According to HSE06 hybrid DFT, rhombohedral RbVCl6 [No. 148] has a theoretical smallest direct gap of 2.033 eV. At the QSGW level, rhombohedral NaGeH3 [No. 160] shows a theoretical smallest direct gap of 4.616 eV.